[r²SCAN] HgCd3 (Pm-3m): majority-minus-minority spin polarisation of the current = 0.00 %, minimum plasma energy ħω_p over all directions = 9.15 eV, maximum directional plasma frequency ω_p,max = 9.15 eV, resistivity scaling figure of merit ρ_0 × λ = 8.7 10⁻¹⁶ Ω m², ρ_0λ along the optimal transport axis = 8.7 10⁻¹⁶ Ω m², resistivity × electron MFP, worst axis = 8.7 10⁻¹⁶ Ω m²
[r²SCAN] Y2ZnS (Cmcm, orthorhombic): majority-minus-minority spin polarisation of the current = 0.00 %, minimum plasma energy ħω_p over all directions = 2.42 eV, maximum directional plasma frequency ω_p,max = 3.77 eV, resistivity scaling figure of merit ρ_0 × λ = 19.7 10⁻¹⁶ Ω m², ρ_0λ along the optimal transport axis = 15.9 10⁻¹⁶ Ω m², resistivity × electron MFP, worst axis = 30.2 10⁻¹⁶ Ω m²